According to r²SCAN+rVV10, Cd(XeF2)(BF4)2 in P21/c has a second-order elastic constant C44 of 18.0 GPa, a second-order elastic constant C55 of 12.2 GPa, a second-order elastic constant C66 of 15.5 GPa, a second-order elastic constant C15 of 2.5 GPa, a second-order elastic constant C25 of -2.7 GPa and a second-order elastic constant C35 of -6.3 GPa.

According to DFT (r2SCAN), Ta1 V3 W4 in Pmmm, No. 47 has a second-order elastic constant C11 of 387 GPa, a second-order elastic constant C12 of 189 GPa, a second-order elastic constant C13 of 192 GPa, a second-order elastic constant C22 of 341 GPa, a second-order elastic constant C23 of 225 GPa and a second-order elastic constant C33 of 364 GPa.